Calculated properties

tetragonal In3Sr5 in I4/mcm, (001) surface by r2SCAN (remark: on the Sr side of (001), next to In and Sr) → final-state energy for N2 dissociation onto adjacent sites (r2SCAN) -1.68 eV
LiMn31Si8B12 in Pm, (001) surface by r2SCAN (remark: on the LiMn3 side of (001), next to Li and Mn) → final-state energy for N2 dissociation onto adjacent sites (r2SCAN) -2.03 eV
orthorhombic CoHfP in Pnma, (210) surface by r2SCAN (remark: on (210), next to Co, Hf and P) → final-state energy for N2 dissociation onto adjacent sites (r2SCAN) -0.46 eV
orthorhombic Al2Fe2Mn in Cmmm, (100) surface by r2SCAN (remark: on (100), next to Al, Fe and Mn) → final-state energy for N2 dissociation onto adjacent sites (r2SCAN) -2.33 eV